OH-terminated α-cristobalite SiO2(101) with 4.9 single Si-OH groups per nm², band of the Si-O stretch of O bonded to B and Si (mixed with the B-O stretch of OH bonded to B and Hf; one mode per cell) at the reacting site after the step B-O-H* + HfCl4 → B-O-HfCl3* + HCl (earlier: BCl3 binds at O-H and loses Cl as HCl, then H2O replaces the grafted group's Cl with OH, releasing HCl (twice)), 1.6 nm² cell / DFT-PBEsol (remark: not checked against measurements; the product may have lower forms; rough, from few k-points) / IIR per cell (in-plane, x + y): 60 km/mol